Calculated properties

[r2SCAN] monoclinic Sc2CaSe4 (P2/m, no. 10): hole effective mass in the Fröhlich model = 0.50 m₀, Fröhlich effective mass for electrons = 0.60 m₀
[r2SCAN] rocksalt lead(II) selenide: hole effective mass in the Fröhlich model = 0.13 m₀, Fröhlich effective mass for electrons = 0.15 m₀
[r2SCAN] rhombohedral AlGaO3 (R32, no. 155): hole effective mass in the Fröhlich model = 3.1 m₀, Fröhlich effective mass for electrons = 0.34 m₀
[r2SCAN] ilmenite-type MgGeO3 (R-3): hole effective mass in the Fröhlich model = 4.0 m₀, Fröhlich effective mass for electrons = 0.36 m₀
[r2SCAN] tetragonal CaRb2H4 (I4/mmm, no. 139): hole effective mass in the Fröhlich model = 2.7 m₀, Fröhlich effective mass for electrons = 1.1 m₀
[r2SCAN] CaTaO2N (Pmc21): hole effective mass in the Fröhlich model = 2.0 m₀, Fröhlich effective mass for electrons = 0.78 m₀
[r2SCAN] zinc-blende BeS (F-43m): hole effective mass in the Fröhlich model = 0.78 m₀, Fröhlich effective mass for electrons = 0.39 m₀
[r2SCAN] tetragonal Ga4GeSb2Se (I-42m, no. 121): hole effective mass in the Fröhlich model = 0.31 m₀, Fröhlich effective mass for electrons = 0.033 m₀
[r2SCAN] tetragonal AlIn3Sb4 (I-42m, no. 121): hole effective mass in the Fröhlich model = 0.27 m₀, Fröhlich effective mass for electrons = 0.039 m₀
[r2SCAN] tetragonal Ga2MgSiN4 (I-42m, no. 121): hole effective mass in the Fröhlich model = 1.2 m₀, Fröhlich effective mass for electrons = 0.28 m₀
[r2SCAN] chalcopyrite CdSiSb2: hole effective mass in the Fröhlich model = 0.14 m₀, Fröhlich effective mass for electrons = 0.050 m₀
[r2SCAN] Ba2InTaO6 (Fm-3m): hole effective mass in the Fröhlich model = 2.1 m₀, Fröhlich effective mass for electrons = 3.1 m₀
[r2SCAN] hexagonal CuY3GeS7 (P63, no. 173): hole effective mass in the Fröhlich model = 1.1 m₀, Fröhlich effective mass for electrons = 0.74 m₀
[r2SCAN] orthorhombic BaP4Te2 (Pnma, no. 62): hole effective mass in the Fröhlich model = 0.76 m₀, Fröhlich effective mass for electrons = 0.58 m₀
[r2SCAN] CaF2 (Fm-3m): hole effective mass in the Fröhlich model = 2.8 m₀, Fröhlich effective mass for electrons = 0.56 m₀
[r2SCAN] rhombohedral CuPrO2 (R-3m, no. 166): hole effective mass in the Fröhlich model = 2.0 m₀, Fröhlich effective mass for electrons = 0.69 m₀